N vacancy plus F close to the interface between SiO$_2$ and a polar face of GaN, 5.9 Å into the GaN from interface 2, the N face, (000-1), of GaN against SiO2 by DFT-HSE06 (remark: one site in one model; not checked against measurements) -> passivation reaction energy (negative if exothermic) exchanging atoms with F2 molecules (Fermi level at mid-gap of GaN) -4.23 eV, passivation reaction energy (negative if exothermic) from HF, releasing 1/2 H2 (Fermi level at mid-gap of GaN) -1.32 eV